DFT results

triclinic Be2GeSiAs4 (No. 1) | PBEsol | energy of formation -0.15 eV/atom
monoclinic W4CuAgGa2 (No. 6) | r2SCAN+SOC | density of states within about 0.2 eV of the Fermi level 0.422 states/eV per atom
CN2OSe2 (P212121) | r2SCAN+D3(BJ) | calculated smallest direct gap 1.573 eV
MgSn5O6 (P4mm), at 3 GPa | LDA | calculated band gap 0.15 eV
Nb12MoW3 (I4/mmm), +0.5% biaxial strain in the (001) plane | r2SCAN | lattice constant a 9.276 Å | lattice constant c 6.471 Å | density 10.51 g/cm³ | mean distance to the nearest neighbour 2.824 Å | shortest distance from Mo to its first shell of neighbours 2.823 Å | longest distance from Mo to its first shell of neighbours 2.823 Å
Ba6MgZn2In3 (Immm) | PBEsol | volume 35.1 Å³/atom
monoclinic HfZr2TaSe8 (No. 10), +2.4% [100] uniaxial strain, lateral dimensions fixed | r2SCAN+D3(BJ) | density of states within about 0.4 eV of the Fermi level 0.315 states/eV per atom | energy relative to the unstrained cell 5.304 meV/atom | uniaxial stress, positive in tension 2.888 GPa
orthorhombic NdS3 (No. 63), pressure: 1 GPa | rev-vdW-DF2 | lattice constant a 3.737 Å | lattice constant b 22.98 Å | lattice constant c 3.737 Å | density 4.976 g/cm³ | mean distance to the nearest neighbour 2.706 Å | shortest distance from Nd to its first shell of neighbours 2.769 Å